PBE+D3(BJ) run on cesium iodate in R3m, phosphorus replacing oxygen (PO), 1 out of 27 finished: total spin magnetic moment of the cell = 1 μB, maximum local spin moment = 0.357 μB
r2SCAN+D3(BJ)-ATM run on zinc orthotellurate in R3, neutral zinc vacancy (VZn) (site 3 of 3), 40 atoms per supercell finished: total spin magnetic moment of the cell = 2 μB, maximum local spin moment = 0.146 μB
PBEsol run on AlGaN₂ in C222, cadmium replacing aluminum (CdAl), -1.5% biaxial strain in the (110) plane (cubic {100}), 1 in 8 substituted (remark: doubtful: the moment doesn't fit the electron count, so bands are partly filled on this k-mesh) finished: total spin magnetic moment of the cell = 0.587 μB, maximum local spin moment = 0.066 μB
WC run on titanium dioxide in Pnma, vanadium replacing titanium, 1 out of 8 finished: total spin magnetic moment of the cell = 1 μB, maximum local spin moment = 0.830 μB
PBE run on TiSiO4 in I-4m2, neutral Ti interstitial, under -1.5% of biaxial strain in the (001) plane (on the ordered crystal's own axes), 24-atom cell finished: total spin magnetic moment of the cell = 2 μB
PBE run on ZrRbCsCl₆ in F4̄3m, neutral interstitial lithium atom (Liᵢ), 36 atoms per supercell finished: total spin magnetic moment of the cell = 1 μB, maximum local spin moment = 0.195 μB
LDA run on Ba4In2S5Te2 in P4/mbm, neutral In vacancy, 26-atom cell (remark: doubtful) finished: total spin magnetic moment of the cell = 0.480 μB, maximum local spin moment = 0.206 μB
PBEsol run on GeSi₂ in Cm, neutral silicon vacancy (VSi) (site 3 of 8), 36 atoms per supercell (remark: doubtful: the moment doesn't fit the electron count, so bands are partly filled on this k-mesh) finished: total spin magnetic moment of the cell = 0.500 μB, maximum local spin moment = 0.092 μB
PBE run on thortveitite (Sc2Si2O7) in C2/m, Ti substituting for Sc, 1 in 10 finished: total spin magnetic moment of the cell = 1 μB, maximum local spin moment = 0.692 μB
PBEsol run on Bi₂MnTe₄, tin replacing bismuth (SnBi) in a sheet, x_Sn = 25% finished: total spin magnetic moment of the cell = 9 μB, maximum local spin moment = 3.970 μB
r2SCAN run on Pb₃SSeTe in P3m1, aluminum replacing lead (AlPb) (next to 3 S and 3 Te), 1 out of 12 (remark: doubtful: the moment doesn't fit the electron count, so bands are partly filled on this k-mesh) finished: total spin magnetic moment of the cell = 0.775 μB, maximum local spin moment = 0.085 μB
mBJ run on GeSiO₄ in Cmmm, neutral silicon vacancy (VSi), 24 atoms per supercell finished: total spin magnetic moment of the cell = 4 μB, maximum local spin moment = 0.590 μB